Crystal & Symmetry & Theory & ΔHf [eV atom⁻¹] \\
\hline
HfCrSn2 & Pbam & r2SCAN & -0.14 \\
PbSi6 & P-3m1 & r2SCAN & 0.03 \\
Ba3LaNb3O12 & P-1 & r2SCAN & -3.27 \\
SnAl2O5 & P-3m1 & r²SCAN+rVV10 & -2.51 \\
ScPmSiO5 & P-1 & r²SCAN+rVV10 & -3.63 \\
TiGaSc2O6 & R3 & r²SCAN+U & -3.25 \\
La2Ba3Sb4 & P-1 & r2SCAN & -1.40 \\
BiSrNaO4 & P4_122 & HSE06 & -1.61 \\
AgGaSn2Bi4 & Cm & r²SCAN+rVV10 & 0.02 \\
ZnMn3Nb3Si2 & Pnma & r2SCAN & -0.39 \\
Sc2Ba2Se5 & P-3m1 & r2SCAN & -1.99 \\
CaSn2Se4F2 & C2/m & r2SCAN & -1.45 \\